DFT results

Formula; Symmetry; System; Method; Remark; Result; expt.
NiClI; -; sheet; DFT-HSE06; -; magnetization M 0.67 μB per atom; -
FeZrSr2O6; Fm-3m; -; DFT-PBE; doubtful; "mass per unit volume 5.565 g/cm^3; average distance from each atom to its closest neighbor 2.093 Å; cell parameter a 7.933 Å; mean Sr-site bond distance (CN = 12) 2.806 Å"; -
Al2InScN4; P2/m; -; PET-OMAD-S (machine-learned potential); -; lowest ω_opt(Γ) (< 0 if imaginary) 150.4 cm^-1; -
Cu3Sr2O4Br2; I4/mmm; uniaxially strained by -1% along [001]; DFT-r2SCAN; -; "near-Fermi-level density of states (DOS, window half-width ≈ 0.4 eV) 0.179 states/eV per atom; spin polarization near the Fermi level 14.57 %; largest local spin magnetic moment μ_spin 0.624 Bohr magnetons"; -
Zr2HfO6; I4/mmm; -; SCAN; doubtful: it includes the strain energy of another functional's geometry; formation energy -3.81 eV atom⁻¹; -
Ga; Im-3m; -; DFT-PBE; -; "mass per unit volume 6.034 g/cm^3; average distance from each atom to its closest neighbor 2.921 Å; cell parameter a 3.373 Å; shortest distance between gallium and a neighbouring atom 2.921 Å"; Ga (face-centred orthorhombic, Cmce): density = 5.91 g/cm³ (293 K)
BiSb3S2Te4; R3m; +2.4% biaxial strain in the (001) plane; PBE+D3(BJ); -; "cell parameter a 4.280 Å; cell parameter along the c axis 56.06 Å; mass per unit volume 6.433 g/cm^3; average distance from each atom to its closest neighbor 2.940 Å; minimum first-shell distance around S 2.749 Å; first-shell S bond distance (max.) 2.795 Å"; -
Zr2HfCo6Si6; C2/m; under biaxial strain of +1.6% in the (001) plane, other dimensions fixed; CHGNet 0.3.0 (machine-learned potential); -; "strain-induced change in total energy 7.807 meV atom⁻¹; mean in-plane normal stress in the tension-positive convention 5.584 GPa"; -